Computed values

## Ba₂CoF₁₀Mg₂ in C2/m
PBE+U results
lattice constant a: 18.71 Å
lattice constant b: 6.010 Å
lattice constant c: 7.969 Å
β of the conventional cell: 111.4 °

## ordered Ge₀.₇₅Si₀.₂₅O₂ in R3̄, under uniaxial strain of +0.8% in the [11̄00] direction
PBEsol results
mean transverse strain: -0.188 %

## Zn2SeTe in Pm
PET-OMat-S+D3(BJ) (machine-learned potential) results
shear modulus (Hill average): 24.39 GPa
Young's modulus (Hill average): 63.65 GPa
Poisson's ratio (Hill average): 0.305
longitudinal speed of sound in a polycrystal: 3.966 km/s
transverse speed of sound in a polycrystal: 2.100 km/s
elastic Debye temperature: 238.0 K

## Ta10Ge5Si in Fmm2, +2.4% biaxial strain in the (001) plane
PBEsol results
volume: 16.7 Å³ per atom